Computed values

crystal; system; theory; remark; log10 of the desorption rate constant of the gaseous product in s⁻¹ at 250 °C; log10 of the probability of reaction per gas-surface collision at 250 °C
amorphous SiO2 with 4.1 OH per nm², carrying the product of O-H* + RuCpEt(CO)2 → O-Ru(C5H5)(CO)2* + C2H6; reaction Ru(C5H5)(CO)2* + H2 → RuH(C5H5)(CO)2* + H* (with that H on an atom that held the fragment, and then RuC7H6O2 leaves to the gas), 1.45 nm² cell, gas at 10 Pa; transition-state theory on r2SCAN+rVV10; "not checked against measurements; one patch of a glass that a learned potential made; the precursor's own reaction is doubtful; the slab has a lower form"; 10.8; -12.3